orthorhombic SnSeO5 (Pnma) (constrained to the SnSO5 lattice) was studied in DFT-HSE06, where its calculated energy band gap equals 1.6 eV.